First-principles data

| Crystal | Space group | Method | Remark | Highest phonon wavenumber at q = 0 (without LO–TO splitting) [cm-1] |
|---|---|---|---|---|
| Pb4AlLi3La2 | P-4m2 | PET-OMat-S (machine-learned potential) | without LO-TO splitting | 447 |
| FeIr4AgGa2 | P4/mmm | MACE-MPA-0 (machine-learned potential) | doubtful: it relaxed to a cell whose proportions differ from the given one's by over 8%; without LO-TO splitting | 216 |
| In4BaSb2 | C2/m | PET-OMAD-S (machine-learned potential) | without LO-TO splitting | 150 |
| Sc2MgSe2Te2 | C2 | PET-MAD-S 1.6 (machine-learned potential) | without LO-TO splitting | 281 |
| Ta2WO8 | Cm | PET-OMat-S (machine-learned potential) | without LO-TO splitting | 952 |
| Ga2AlB2P5 | R3m | PET-MAD-S 1.6 (machine-learned potential) | without LO-TO splitting | 755 |
| Zn2Ag2Pb3P4 | P-3m1 | PET-OMat-S (machine-learned potential) | without LO-TO splitting | 256 |
| Ti3VRh4 | I4/mmm | PET-OMat-S (machine-learned potential) | without LO-TO splitting | 283 |